Computed values

A pair made of substitutional oxygen on the nitrogen site and substitutional germanium on the aluminum site in aluminium nitride (charge +1, spin 1/2, about Cs symmetry, nucleus: Ge with 3 N at 1.89 to 1.90 Å, part of the defect and with the most spin) was studied in HSE06 (remark: this charge is never the stable one; the isotropic part lacks core polarization), where its principal ⁷³Ge hyperfine value (smallest in size) equals -537 MHz, its principal ⁷³Ge hyperfine value (middle in size) equals -537 MHz and its principal ⁷³Ge hyperfine value (largest in size) equals -602 MHz. A Zn atom (bonded to 4 O at 1.95 to 1.96 Å) in amorphous mixed oxide of indium, gallium and zinc in the atomic proportions 1:1:4 (defect-free, melt-quenched sample 5) was studied in r2SCAN with semicore states (remark: such values missed their lab check; a learned potential made the glass), where its quadrupole coupling C_Q of ⁶⁷Zn equals -13.4 MHz. Ni on Al's site in RhAl (Pm-3m) (rich limits set by the pure elements or spontaneous vacancies, ignoring other compounds) was studied in r²SCAN (remark: not checked against measurements), where its solution energy (Rh-rich, Ni from bulk Ni) equals -0.29 eV and its solution energy (Al-rich, Ni from bulk Ni) equals 1.50 eV. Al substituting for Si at the coincidence interface of Pnma NiSi(010) with Ta-terminated WC-type TaN(0001) (1 solute per 1.42 nm², 5:19 surface unit cell match, twist angle 7.4°, TaN strain 3.5% and -3%) was studied in r²SCAN (remark: this method missed its lab check; an idealized interface, with no sites tried inside the TaN; the host has moments that may be an artifact; the conductor would break within itself first), where its Rice-Wang change in the work of separation per solute atom (negative if embrittling) (solute on the NiSi fracture surface) equals -0.40 eV and its change in the work of separation per area (solute on the NiSi fracture surface) equals -0.05 J/m².